At the DFT (r2SCAN) level, B solute at the (11-22)[1-100] STGB in hcp Ru (interstitial site, solute coverage 4.23 atoms/nm²) shows a closest B-Ru approach of 2.10 Å, a Q$_{Bader}$ of solute B of -0.10 e and a GB expansion along the plane normal, referenced to the clean GB of 0.15 Å.

According to DFT (r2SCAN), an interstitial B solute at the symmetric Σ5 (310) grain boundary with tilt axis [001] in CsCl-structure RuAl (solute coverage of 1.18 nm⁻²) has a closest B-Ru approach of 2.05 Å, a closest B-Al approach of 2.33 Å, a Q$_{Bader}$ of solute B of -0.23 e and a GB expansion along the plane normal, referenced to the clean GB of 0.05 Å.